DFT results

formula	symmetry	functional	average distance from the Cu site to its 2 nearest neighbors [Å]
Cu₂Au₂SnPbO₄	C2	DFT-PBEsol	1.849